First-principles data

the Al-for-Si substitution at an undercoordinated Si site (three Si–N back bonds, one dangling bond) near the interface in SiO2-capped Si3N4 (2.0 Å deep in a-Si3N4, measured from interface 1) was studied in TASK (remark: one site in one model; one charge is only metastable; the glass itself may hold the carrier; includes a wider rearrangement of the stack; the same calculation in HSE06 missed its lab check), where its transition level above valence band of amorphous Si3N4 (+2/+1) equals -0.05 eV, its transition level above valence band of amorphous Si3N4 (+2/0) equals -0.28 eV and its transition level above valence band of amorphous Si3N4 (+1/0) equals -0.51 eV. Within r2SCAN, an O atom (bonded to 1 Ga and 3 Zn; 2.01 Å from the defect) at an O vacancy (charge +2; the missing O was bonded to 1 Ga and 2 Zn; nearest metals Zn at 1.9 Å, Ga at 2.4 Å, Zn at 2.5 Å, Ga at 2.8 Å and Zn at 3.6 Å) in amorphous InGaZnO_x (In/Ga/Zn molar ratio 1/3/6) (remark: such values missed their lab check; a learned potential made the glass) is found to have a quadrupole coupling C_Q of ¹⁷O of 4.71 MHz and a field-gradient asymmetry η of 0.64. Within collision-limit rate theory on r²SCAN-D4//ωB97X-D3(BJ), the gas-phase protolysis CuCl + (CH3)2NNH2 → Cu(CH3N(CH3)NH) + HCl (remark: the same calculation in ωB97M-V missed its lab check on rates; no saddle was found, and the real rate may be far lower; the pair may be trapped as a complex) is found to have a log10 of an upper bound on the rate constant in cm³ molecule⁻¹ s⁻¹ (100 °C, high-pressure limit) of -21.3, a log10 of an upper bound on the rate constant in cm³ molecule⁻¹ s⁻¹ (200 °C, high-pressure limit) of -18.8, a log10 of an upper bound on the rate constant in cm³ molecule⁻¹ s⁻¹ (300 °C, high-pressure limit) of -17.2 and a log10 of an upper bound on the rate constant in cm³ molecule⁻¹ s⁻¹ (400 °C, high-pressure limit) of -16.1. The fluorine-carbon pair (F_O–C_O) in cubic indium oxide (charge -1, atom: In with 1 C at 2.12 Å, 4 O at 2.12 to 2.32 Å and 1 F at 2.66 Å, 2.1 Å from the defect) was studied in PBEsol ΔSCF on r²SCAN geometries (remark: such values missed their lab check, which had only other elements), where its core-level In 3d binding-energy shift (relative to the same site in the perfect crystal) equals -0.76 eV and its core-level In 3d binding-energy shift (relative to the mean over In's sites in the perfect crystal) equals -0.75 eV. H3PO4-induced splitting of Si(CH3)2(NH2)-NHSiH3 (SiCN model cluster) at its Si–N bond under aqueous conditions (with 3 extra explicit water molecules and 1 M etchant, via an associative route) was studied in ωB97M-V/C-PCM//B3LYP-D4 (remark: this method missed its lab check; ωB97M-V's Si-N barriers are far below those from measured etch rates), where its Gibbs energy barrier at 25 °C (largest rise from the reactants or any minimum reached first) equals 28.9 kJ/mol and its log10 of the Eyring rate per bond in s⁻¹ (25 °C, 1 mol/L of etchant) equals 7.7. Within r²SCAN+rVV10, rock-salt MgO with 1 Be for Mg in 16 formula units ((001) film clamped to the lattice of NbN, space group Cm) (remark: not checked against measurements) is found to have a strain energy relative to the stress-free cell of 89.7 meV per formula unit, a mean in-plane stress (positive if tensile) of 12.4 GPa and an imposed biaxial strain (positive if tensile) of 5.51 %. Within HSE06 on r²SCAN geometries, an In atom (bonded to 4 O and 1 H; to 5 O without the defect; 1.86 Å from the defect) at an O vacancy holding one H (charge +1; as H on metal; the missing O was bonded to 1 In and 2 Zn; nearest metals In at 1.9 Å, Zn at 2.2 Å, Zn at 2.3 Å, Zn at 3.3 Å and In at 4.1 Å) in low-density a-InGaZnO4 (ρ = 5.24 g/cm³) (remark: such values missed their lab check, which had only other elements; a learned potential made the glass; includes a lasting rearrangement of the glass; the sign means little, as η is near 1) is found to have a quadrupole coupling C_Q of ¹¹⁵In of 117 MHz. Within r²SCAN+rVV10, the etch step CCl4(g) → CCl (on 3 Si) + 3 Cl (each on 1 Si), with the surface's Si-Si parted (CCl4 breaking its C-Cl bond) on clean Si(100)-p(2×2) with buckled dimers (1.18 nm² surface cell) is found to have a zero-point correction to the activation barrier (from the start of the path) of -0.01 eV, a zero-point correction to the transition-state energy (relative to the separated reactants) of -0.01 eV and a zero-point correction to the reaction energy (from the separated reactants to the product) of 0.00 eV. Within r²SCAN molecular dynamics, one impact of a neutral 50 eV Ar atom on bare monoclinic HfO2(-111) (incident along the normal, on a line that passes 0.80 Å from O 1.2 Å below the top and 1.59 Å from Hf 1.2 Å below the top, slab at 0 K, depths below the host's highest atom, negative above it) (remark: one trajectory, not a mean) is found to have a kinetic energy of the projectile (at 25.2 fs) of 16.77 eV, a kinetic energy of the projectile (at 30.4 fs) of 13.43 eV, a kinetic energy of the projectile (at 79.3 fs) of 2.45 eV, a kinetic energy of the projectile (at 173.9 fs) of 1.47 eV, a kinetic energy of the projectile (at 244.6 fs) of 1.19 eV and a kinetic energy of the projectile (at 384.7 fs) of 0.41 eV. Rh (space group Fm-3m) (in shear on (001) along [100], other stresses relaxed) was studied in r2SCAN, where its volume change (at 15.8% shear strain) equals 2.1 % and its volume change (at 17.5% shear strain) equals 2.5 %. Within r²SCAN+rVV10, tetragonal (P42/nmc) Hf0.5Zr0.5O2 with Mg on 6.25% of the cation sites and compensating vacancies on 3.12% of the O sites (clamped to the polar phase's (111) plane at 0% biaxial strain, in its own lowest orientation, one quasi-random Hf15Zr15Mg2O62 cell) (remark: the tetragonal cell is distorted, and is tetragonal only on average) is found to have a density of 7.990 g/cm³ and an effective polar phonon frequency of 247 cm-1. Within r²SCAN on HSE06 geometries, Fe on Al's site in α-Al2O3 (space group R-3c) (charge -1, spin 2, about C1 symmetry, nucleus: O with 3 Al at 1.81 to 1.93 Å and 1 Fe at 2.14 Å, 2.14 Å from the atom with the most spin, mean of 3 alike) (remark: in a test radical the isotropic part was over 25% off the all-electron value) is found to have an isotropic ¹⁷O hyperfine coupling a of -11.6 MHz and an axial ¹⁷O hyperfine coupling b (A∥ = a + 2b) of -2.43 MHz.